Simulation summary

* Mn2SbPb (P-6m2, #187), -1% biaxial strain in the (0001) plane: DFT (PBEsol) density of states within about 0.2 eV of the Fermi level 0.525 states/eV per atom, mean Fermi velocity 4.980 10⁵ m/s, spin polarisation near the Fermi level -14.22 %, largest spin moment on one atom 3.468 μB
* SnWO5 (Pmn21), -4.5% biaxial strain in the (010) plane, other dimensions held: DFT (r2SCAN) mean in-plane stress, positive in tension -25.05 GPa
* TaSe2 (P63/mmc, #194), on the lattice of TaS2: PBE+D3(BJ) (remark: without LO-TO splitting) highest zone-center phonon frequency 303 cm-1
* Ag2HfWO6 (C2): DFT-LDA (remark: doubtful: it includes the strain energy of another functional's geometry) formation energy -2.1 eV/atom
* ordered WS1.25Se0.75 (Pm, #6): PBE0@PBE computed smallest direct gap 2.347 eV
* InGa3TeSe3 (P3m1, #156), +3% uniaxial strain along [11-20]: PBE+D3(BJ) lowest optical phonon at the zone centre (negative if imaginary) 16.76 cm⁻¹
* PtCuNi (F-43m, #216): EAM (force field) (remark: without LO-TO splitting) highest zone-center phonon frequency 258 cm-1
* AgMg2InSe4 (Cm, #8): MACE-MPA-0 (machine-learned potential) lowest optical phonon at the zone centre (negative if imaginary) 28.64 cm⁻¹